Computed values

## CH3CC on Al/Ni-terminated NiAl(110) with 5.3 preadsorbed Al(CH3) per nm², slab cell with a surface area of 0.94 nm²
rev-vdW-DF2 results
shortest interfacial C–Ni bond, adsorbate C to surface Ni: 1.86 angstrom
shortest interfacial C–Al bond, adsorbate C to surface Al: 2.24 angstrom
maximum C–C bond distance in the adsorbate: 1.47 angstrom
C–H bond distance in the adsorbate: 1.10 angstrom

## wurtzite AlN in P63mc, Si on Al's site next to a vacancy of N, net spin 0 μB at charge +2 and 1 μB at charge +1
r²SCAN + one-dimensional multiphonon theory with HSE06 coupling results
remark: the pair isn't bound at some charges; from an extrapolated curve; other routes probably dominate; such values missed their lab check badly, and real capture can be far faster
direct multiphonon electron capture cross-section at 300 K, charge state +2: 5.2e-19 cm²

## 2H-MoSe2 (P63/mmc) with Br on 1% of the Se sites (3.2×10²⁰ cm⁻³), bulk layered crystal, periodic array of neutral dopants, at the undoped r2SCAN+rVV10 lattice, no spin-orbit coupling
r²SCAN on r²SCAN+rVV10 geometries results
remark: the same calculation in HSE06 missed its lab check; the mass is rough, as the band is strongly mixed; the sampled k-points may miss some valleys
electron conductivity effective mass: 0.631 mₑ
bare plasma frequency ωp: 0.840 eV

## near-interface carbon interstitial in SiO2/4H-SiC(1-100), 0.6 Å into the amorphous SiO2 from interface 2, bonded to 1 O + 1 Si at charge +2, bonded to 3 Si at charge -2, Fermi level at the VBM of 4H-SiC, against graphite
HSE06 results
remark: one site in one model; includes a wider rearrangement of the stack; not checked against measurements
formation energy of the -1 charge state: 7.25 eV

## SiH2I2* ⟶ SiHI2* + H* on a 6.3 nm⁻² Cl-precovered, Si-terminated PtSi(011) surface (b < a < c), slab cell with a surface area of 1.58 nm²
harmonic transition-state theory on RPBE//rev-vdW-DF2 results
remark: the surface itself rearranges
lg(k_rev/s⁻¹) at 300 °C, site-normalised, unit coverages: 3.8
log10 of the reactive sticking probability at 300 °C, assuming no blocking by the layer: -30.1

## CH3OH on Rh(111) with 11.9 preadsorbed O atoms per nm², slab cell with a surface area of 1.01 nm²
r²SCAN+rVV10//rev-vdW-DF2 results
remark: the same calculation in rev-vdW-DF2 missed its lab check on clean surfaces; the slab's lower magnetic state isn't used
chemisorption or physisorption energy (negative if bound): -1.03 eV
change in adsorption energy relative to the clean surface (positive = weaker binding): -0.21 eV

## PtSSe/ZrS2 heterobilayer (top/bottom) in AbC/AcB stacking, upper layer S-Pt-Se bottom to top, anion positions in capital letters, lowest plane first, strained to remove the lattice mismatch
rev-vdW-DF2 with spin-orbit coupling results
remark: not checked against measurements
VB maximum position w.r.t. the vacuum above the slab (at 0.28 of the Γ→K segment): -5.511 eV
layer-resolved VBM weight (layer 1, numbered bottom to top): 18 %
layer-resolved VBM weight (layer 2, numbered bottom to top): 82 %
conduction band minimum at M relative to the top vacuum level: -4.858 eV
layer-resolved CBM weight (layer 1, numbered bottom to top): 99 %
layer-resolved CBM weight (layer 2, numbered bottom to top): 1 %

## gaseous CH2SH, name: sulfanylmethyl radical
binary-encounter-Bethe (BEB) theory on G0W0 levels//ωB97X-D3(BJ) results
remark: this method missed its lab check
maximum total electron ionization cross section σ_max: 7.22 Å²